DFT results

beta-silicon nitride (P6$_3$/m, No. 176), Pt-on-Si substitution, charge -3, spin 1/2, about C1 symmetry, nucleus: N with 2 Si at 1.64 to 1.67 Å and 1 Pt at 2.00 Å, 2.0 Å from the atom with the most spin by PBEsol on HSE06 geometries → isotropic ¹⁴N hfcc 2.96 MHz, dipolar hyperfine coupling T of ¹⁴N (A∥ = A$_{iso}$ + 2T) 1.90 MHz, ¹⁴N quadrupole coupling constant e²qQ/h -1.75 MHz, atomic spin population (Voronoi partitioning) 0.042 electrons
w-aluminum nitride, complex formed by an Al vacancy and a N vacancy, charge +1, spin 1/2, about C1 symmetry, nucleus: N with 4 Al at 1.88 to 1.90 Å, 2.91 Å from the atom with the most spin, the higher in isotropic coupling's size of 2 such by PBEsol on HSE06 geometries → isotropic ¹⁴N hfcc 2.60 MHz, dipolar hyperfine coupling T of ¹⁴N (A∥ = A$_{iso}$ + 2T) 1.94 MHz, ¹⁴N quadrupole coupling constant e²qQ/h 0.08 MHz, atomic spin population (Voronoi partitioning) 0.036 electrons
wurtzite GaN (P63mc), interstitial H, charge 0, spin 1/2, about C3v symmetry, nucleus: N with 4 Ga at 1.94 to 1.95 Å, 5.18 Å from the atom with the most spin, mean of 3 alike by DD-PBE0 on HSE06 geometries (remark: this charge is never the stable one) → isotropic ¹⁴N hfcc 2.21 MHz, dipolar hyperfine coupling T of ¹⁴N (A∥ = A$_{iso}$ + 2T) 0.35 MHz, ¹⁴N quadrupole coupling constant e²qQ/h 0.06 MHz, atomic spin population (Voronoi partitioning) 0.007 electrons
h-BN (P63/mmc), O on N's site, at the measured lattice, charge 0, spin 1/2, about Cs symmetry, nucleus: N with 3 B at 1.42 to 1.47 Å, 1.47 Å from the atom with the most spin, mean of 2 alike by DD-PBE0 on HSE06 geometries → isotropic ¹⁴N hfcc 10.7 MHz, dipolar hyperfine coupling T of ¹⁴N (A∥ = A$_{iso}$ + 2T) 1.06 MHz, ¹⁴N quadrupole coupling constant e²qQ/h -0.63 MHz, atomic spin population (Voronoi partitioning) 0.026 electrons
sinoite (disilicon dinitride oxide), complex formed by an Al-on-Si substitution and a N vacancy, charge +1, spin 1/2, about C1 symmetry, nucleus: N with 3 Si at 1.69 to 1.74 Å, 1.69 Å from the atom with the most spin by PBEsol on HSE06 geometries (remark: this charge is never the stable one; not fully relaxed) → isotropic ¹⁴N hfcc 10.6 MHz, dipolar hyperfine coupling T of ¹⁴N (A∥ = A$_{iso}$ + 2T) 2.86 MHz, ¹⁴N quadrupole coupling constant e²qQ/h -2.08 MHz, atomic spin population (Voronoi partitioning) 0.055 electrons
alpha-alumina (R$\bar{3}$c, No. 167), complex formed by a N-on-O substitution and a H interstitial, charge -1, spin 1/2, about C1 symmetry, nucleus: N with 4 Al at 1.82 to 1.89 Å, part of the defect, 3.55 Å from the atom with the most spin by PBEsol on HSE06 geometries (remark: this charge is never the stable one) → isotropic ¹⁴N hfcc -0.05 MHz, dipolar hyperfine coupling T of ¹⁴N (A∥ = A$_{iso}$ + 2T) 0.09 MHz, ¹⁴N quadrupole coupling constant e²qQ/h -0.53 MHz, atomic spin population (Voronoi partitioning) 0.000 electrons